Simulation summary

- trigonal divanadium nitride (V₂N) (P3̄1m), F bound to the V vacancy: r²SCAN (remark: not checked against measurements) log10 of the vacancy concentration per host atom required to trap 50% of the F at 100 °C -26.7, log10 of the vacancy concentration per host atom required to trap 50% of the F at 400 °C -15.2, log10 of the vacancy concentration per host atom required to trap 50% of the F at 800 °C -9.8
- cubic platinum dialuminide (PtAl₂) (Fm3̄m), V_Pt–F complex: r²SCAN (remark: not checked against measurements; the lowest interstitial has a host atom off its site, which may take a high barrier to reach; in the undisturbed crystal it would dissolve less, bind to vacancies more strongly and perhaps move faster) log10 of the vacancy concentration per host atom required to trap 50% of the F at 100 °C -24.6, log10 of the vacancy concentration per host atom required to trap 50% of the F at 400 °C -13.7, log10 of the vacancy concentration per host atom required to trap 50% of the F at 800 °C -8.7
- cubic niobium monocarbide (NbC) (Fm3̄m), V_C–F complex: r²SCAN (remark: not checked against measurements) log10 of the vacancy concentration per host atom required to trap 50% of the F at 100 °C -54.7, log10 of the vacancy concentration per host atom required to trap 50% of the F at 400 °C -29.9, log10 of the vacancy concentration per host atom required to trap 50% of the F at 800 °C -18.4